*CH3C(CH)O + *O → *CH3C(C)O + *OH on Mo(321) was studied in optB88-vdW//rev-vdW-DF2 (remark: not checked against measurements), where its reaction energy with each species adsorbed separately equals 0.11 eV.
Within optB88-vdW//r2SCAN+rVV10, the reaction Ru(tmm)(CO)3 → C7H5O3Ru* + H* (by C-H scission; Ru(tmm)(CO)3 = tricarbonyl(trimethylenemethane)ruthenium) at a full inhibitor layer of trimethoxy(propyl)silane (bound by Si(nPr)(OMe)3 → SiC6H15O3* + ½ H2; 1.9 per nm²) on clean (0001) facet of Ru (1.57 nm² cell) (remark: not checked against measurements; the inhibitors move aside, over an unknown barrier) is found to have an E(adsorbed products) − E(separated reactants) of -0.25 eV.
The reaction O-H* + Ru(EtCp)2 → O-Ru(EtCp)* + EtCpH (Ru(EtCp)2 = bis(ethylcyclopentadienyl)ruthenium) at a full inhibitor layer of butyltrihydroxysilane (bound by Si(nBu)(OH)3 + H* → SiC4H11O2* + H2O; 2.8 per nm²), less one molecule per cell, on amorphous SiO2 with 4.1×10¹⁴ OH/cm² (1.45 nm² cell) was studied in r2SCAN+rVV10 (remark: not checked against measurements; one patch of a glass that a learned potential made; the slab has a lower form), where its E(adsorbed products) − E(separated reactants) equals 0.28 eV.
the reaction Rh(EtCp)(chd)* → Rh(chd)* + (EtCp)* on Rh(211) (chd: 1,3-cyclohexadiene) was studied in RPBE//rev-vdW-DF2 (remark: this method puts whole depositions too far uphill), where its reaction energy with each species adsorbed separately equals -1.93 eV.
Within optB88-vdW//rev-vdW-DF2, the elementary step H2O* + * → OH* + H* on Mo3Si(110) with Si termination (remark: not checked against measurements) is found to have a reaction energy with each species adsorbed separately of -0.28 eV.
Within RPBE//r2SCAN+rVV10, the etch step ClF3(g) → Cl (on 3 Ir) + 3 F (each on 1 Ir) (ClF3 breaking its Cl-F bond) on (111)-oriented iridium with a clean surface (1.02 nm² cell) (remark: not checked against measurements) is found to have a reaction energy referenced to the separated reactants of -5.36 eV.
the reaction HCl* → Cl* + H* on Si-terminated tetragonal MoSi2(112) precovered with 9.7 F per nm² (1.24 nm² cell) was studied in r2SCAN+rVV10//rev-vdW-DF2 (remark: not checked against measurements; the surface itself rearranges; the layer rearranges into a higher form than its reference, and a lower one may exist; may include a further rebuilding of the surface), where its reaction energy with each species adsorbed separately equals -0.58 eV.